crystal, space group, theory, largest single-site spin moment (m_max) [μB]
cubic Ba2InReO6, Fm-3m, hybrid DFT (HSE06), 1.627